DFT results

monoclinic Lu4 O5 S1 (#15) by r²SCAN => energy of formation -3.56 eV/atom
LiMn2ReO6 (R3) by r²SCAN => net moment 0.00 μB/atom
rhombohedral Ac1 Cs3 I6 (#148) by GGA-PBE => density 3.53 g/cm³, energy above competing phases 5 meV/atom, cohesive energy 2.97 eV/atom
tetragonal F8 Na2 U1 (#139) by r2SCAN+U => density 4.58 g/cm³, energy above competing phases -52 meV/atom
tetragonal Li3 Sb1 Se4 (#121) by HSE => computed least direct gap 2.54 eV, density 3.75 g/cm³, energy above competing phases -8 meV/atom
orthorhombic Cd1 F7 Tl1 Zr1 (#63) by r²SCAN => net moment 0.00 μB/atom
trigonal H1 N1 Zr2 (#156) by r²SCAN => density 6.54 g/cm³, energy above competing phases -49 meV/atom, cohesive energy 5.92 eV/atom, states at Fermi level 0.20 per eV per atom
monoclinic F3 Li1 Mn1 (#4) by r²SCAN => energy of formation -2.97 eV/atom
cubic spinel LiRh2O4, double counting: following, kelvin: 600 by PBEsol+DMFT at 600 K, paramagnetic => paramagnet's gap by DMFT 0.0 eV, mass enhancement by DMFT 1.4, electronic heat capacity coefficient γ by DMFT, per formula unit 29.4 mJ/(mol K²), paramagnet's largest lasting local moment along one axis by DMFT 0.3 μB, largest instantaneous local moment along one axis by DMFT 1.22 μB
cubic Bi1 Sm3 (#221) by r²SCAN (remark: 4f moments left out) => largest atomic moment 0.09 μB, magnetisation 0.04 T, size of the spin polarisation at Fermi level 10 %, lead of parallel spins over the best other order 1 meV per magnetic atom
monoclinic Fe11 Li2 N4 Pd3 (#12) by r²SCAN => density 7.41 g/cm³, energy above competing phases 20 meV/atom, cohesive energy 4.50 eV/atom, states at Fermi level 0.32 per eV per atom
cubic Li1 O2 V1 (#227) by r²SCAN => density 4.29 g/cm³, energy above competing phases 38 meV/atom, cohesive energy 5.53 eV/atom; vs measured: density = 4.23 g/cm³ (high-pressure form, cubic, single crystal)